| compound | space group | theory | remark | result |
|---|---|---|---|---|
| Ca<sub>2</sub>RhIn intermetallic | Cm, No. 8 | r2SCAN+rVV10 | - | DOS(E<sub>F</sub>) 0.59 per eV per atom |
| VOF3 | Pc | r2SCAN+rVV10 shifted to the HSE06 gap | - | refractive index n along [100] at λ = 589 nm 1.90; b-axis refractive index at 589 nm 1.93; RI (λ = 589 nm, ⊥ ab plane) 2.00 |
| CaAu<sub>2</sub>F<sub>8</sub> (calcium gold fluoride) | P4/mcc, No. 124 | r2SCAN | - | K<sub>0</sub> 22 GPa |
| La<sub>3</sub>Mg<sub>3</sub>Ga<sub>8</sub> intermetallic | Immm, No. 71 | r2SCAN | - | volume 21.4 Å³/atom |
| Cu<sub>3</sub>(P<sub>2</sub>O<sub>7</sub>)<sub>2</sub> | P-1, No. 2 | r2SCAN | - | electron band mass 22.00 m₀ |
| RbCeGaS<sub>4</sub> (rubidium cerium gallium sulfide) | P2<sub>1</sub>/m, No. 11 | r2SCAN+rVV10 shifted to the HSE06 gap | - | refractive index approximately perpendicular to (001) at a wavelength of 589 nm 2.74; b-axis refractive index at 589 nm 3.24; refractive index at 589 nm for light polarized at 9° to a 3.13 |
| Mg2Cu6Al5 | Pm-3 | r2SCAN | - | stiffness coefficient c<sub>11</sub> 202 GPa; stiffness coefficient c<sub>12</sub> 67.9 GPa; stiffness coefficient c<sub>44</sub> 68.8 GPa |
| Ag<sub>5</sub>ZnF<sub>8</sub> (silver zinc fluoride) | I-4, No. 82 | HSE06 | - | theoretical minimum direct band gap 1.91 eV |
| SrB<sub>4</sub>Se<sub>7</sub> | Pmn2<sub>1</sub>, No. 31 | r2SCAN | - | stiffness coefficient c<sub>44</sub> 34.4 GPa; stiffness coefficient c<sub>55</sub> 40.1 GPa; stiffness coefficient c<sub>66</sub> 39.6 GPa |
| Ni<sub>3</sub>Cu<sub>13</sub> intermetallic | Amm2, No. 38 | r2SCAN | - | ω<sub>p</sub> 5.84 eV; rms Fermi velocity ⟨v_F²⟩^(1/2) 5.71 ×10⁵ m/s; bulk resistivity × electron mean free path 8.60 ×10⁻¹⁶ Ω m²; smallest intraband plasma frequency 5.62 eV; plasma frequency along the direction where it is highest 6.10 eV; resistivity–mean free path product along the best axis 7.63 ×10⁻¹⁶ Ω m² |
| SrCoAl<sub>2</sub> intermetallic | Cmcm, No. 63 | r2SCAN | - | Co–Al nearest-neighbor distance 2.47 Å; Sr–Co nearest-neighbor distance 3.04 Å |
| Hf<sub>5</sub>MnZn<sub>4</sub> intermetallic | P4/mmm, No. 123 | r2SCAN | - | CIE 1976 lightness 79; CIE 1976 a* coordinate -1; b* value 3; C* value in CIELAB color space 3 |
| K<sub>2</sub>Ce(PO<sub>4</sub>)<sub>2</sub> | I4<sub>1</sub>/amd, No. 141 | r2SCAN | - | per-atom electron population of the occupied P(3p) states 1.0; mean energy of the filled phosphorus 3p states measured from the valence band edge -4.63 eV; per-atom electron population of the occupied O(2p) states 4.9; mean energy of the filled oxygen 2p states measured from the valence band edge -2.36 eV |
| Ra<sub>2</sub>PdH<sub>6</sub> (radium palladium hydride) | Cmce, No. 64 | r2SCAN with spin–orbit coupling | - | magnitude of the valence-band spin splitting 0.00 meV; spin-splitting parameter α of the valence band 0.00 eV Å; conduction band spin-splitting energy 0.00 meV; spin-splitting strength α in the conduction band 0.00 eV Å |
| Na<sub>6</sub>MgF<sub>8</sub> (sodium magnesium fluoride) | Fm-3m, No. 225 | r2SCAN | - | ΔE<sub>f</sub> -3.13 eV atom⁻¹ |
| Hf<sub>2</sub>TaFe<sub>5</sub>B<sub>2</sub> (hafnium tantalum iron boride) | P4/mbm, No. 127 | r2SCAN | - | per-atom electron population of the occupied B(2p) states 2.7; band center ε_2p − E<sub>F</sub> of occupied B states -3.95 eV |
| Sr2CaAs2 | P-3m1 | r2SCAN+rVV10 | - | shear modulus μ 17.0 GPa; modulus of elasticity in tension 44.9 GPa; Poisson's ratio σ 0.32; mass density 3.96 g/cm3; bulk modulus B 40.2 GPa; universal anisotropy index (5G_V/G<sub>R</sub> + K<sub>V</sub>/K<sub>R</sub> − 6) 2.9 |
| Ra<sub>2</sub>AmTaO<sub>6</sub> (radium americium tantalum oxide) | I4/m, No. 87 | r2SCAN | - | unsigned on-site spin magnetic moment (Am, w/ SOC) 5.17 μ_B; total m<sub>s</sub> (with SOC) 5.82 μB per formula unit |
| EuBi<sub>3</sub>O<sub>4</sub>Cl<sub>3</sub> | I4mm, No. 107 | r2SCAN+rVV10 | - | unsigned on-site spin magnetic moment (Eu, w/ SOC) 6.41 μ_B; total m<sub>s</sub> (with SOC) 6.59 μB per formula unit |
| C24H32N10NiO10 | P-1 | r2SCAN+rVV10 shifted to the HSE06 gap | - | RI at 589 nm (22° from the c axis) 1.51; refractive index at 589 nm for light polarized at 35° to a 1.86; refractive index at 589 nm in a direction 9° from the b axis 2.01 |
| PdCl<sub>5</sub> (palladium chloride) | P-1, No. 2 | r2SCAN+rVV10 shifted to the HSE06 gap | - | refractive index at 589 nm for light polarized at 39° to a 2.55; RI at 589 nm (50° from the c axis) 2.28; RI at 589 nm (40° from the c axis) 2.92 |
| MnCu<sub>4</sub>In intermetallic | P6<sub>3</sub>mc, No. 186 | r2SCAN | metallic, and in good metals electrons carry most of the heat | electronic thermal conductivity at 300 K from the Wiedemann–Franz law (PBEsol) 41 W/(m K); Pugh's ratio B/G 2.71; longitudinal sound velocity v<sub>L</sub> 4.70 km/s; v<sub>t</sub> 2.34 km/s; mean sound velocity v<sub>m</sub> 2.62 km/s; characteristic Debye temperature Θ 326 K; amorphous limit of the lattice thermal conductivity 0.91 W/(m K) |
| Zr<sub>5</sub>PdIn<sub>4</sub> intermetallic | P4/mmm, No. 123 | r2SCAN | - | per-atom electron population of the occupied Zr(4d) states 3.1; band center ε_4d − E<sub>F</sub> of occupied Zr states -1.64 eV; per-atom electron population of the occupied Pd(4d) states 9.2; band center ε_4d − E<sub>F</sub> of occupied Pd states -3.57 eV; per-atom electron population of the occupied In(5s) states 1.1; band center ε_5s − E<sub>F</sub> of occupied In states -6.13 eV |
| Fe<sub>4</sub>NiPt intermetallic | Pmmm, No. 47 | r2SCAN | - | density of states at the Fermi level with spin-orbit coupling 0.58 per eV per atom; cohesive energy with SOC 4.80 eV atom⁻¹ |